{"compound": "Si-rich a-SiN:H with 13 at.% H (Si52N56H16 model)", "system": "reaction Si-Si + HCl → Si-Cl + H-Si of one molecule with one Si-Si bond, at one 2.43 Å bond picked for a low transition state, with the attacked Si bonded to 3 N and 1 Si, and the leaving Si to 1 H, 2 N and 1 Si at angles of 106°, 110° and 117° to the bond, with the molecule beside it, before it reacts", "method": "r2SCAN+rVV10", "remark": "the glass is a bond-switching model", "distance between the attacked and leaving Si atoms [Å]": 2.43, "d(Si–Cl) between the attacked atom and the Cl from the molecule [Å]": 5.38, "Cl–H distance (Cl from the molecule, H the transferred atom) [Å]": 1.33, "distance between the leaving-group silicon and the transferring hydrogen [Å]": 3.70}